formula  symmetry  theory  result
thortveitite-type magnesium pyroarsenate  C2/m  the Bethe-Salpeter equation (on r²SCAN's bands)  S$_1$ exciton binding energy (BSE) 0.765 eV; energy of the first bright exciton relative to the lowest singlet exciton 0.000 meV; total oscillator strength of the lowest bright exciton 1.27 per nm³; f$_{osc}$ (first bright exciton, optimal polarization) 3.8 per nm³
Co$_2$Ca$_3$O$_6$  C2/m  the Bethe-Salpeter equation (on r²SCAN's bands)  S$_1$ exciton binding energy (BSE) 1.772 eV; energy of the first bright exciton relative to the lowest singlet exciton 1143 meV; total oscillator strength of the lowest bright exciton 0.12 per nm³; f$_{osc}$ (first bright exciton, optimal polarization) 0.4 per nm³; energy of the lowest singlet exciton relative to the lowest triplet 656.5 meV
InPS$_4$  I-4  the Bethe-Salpeter equation (on r²SCAN's bands)  S$_1$ exciton binding energy (BSE) 0.275 eV; energy of the first bright exciton relative to the lowest singlet exciton 39 meV; total oscillator strength of the lowest bright exciton 0.93 per nm³; f$_{osc}$ (first bright exciton, optimal polarization) 2.8 per nm³
SBrCl$_3$  Pc  the Bethe-Salpeter equation (on r²SCAN's bands)  S$_1$ exciton binding energy (BSE) 0.991 eV; energy of the first bright exciton relative to the lowest singlet exciton 0.000 meV; total oscillator strength of the lowest bright exciton 0.11 per nm³; f$_{osc}$ (first bright exciton, optimal polarization) 0.3 per nm³; energy of the lowest singlet exciton relative to the lowest triplet 702.3 meV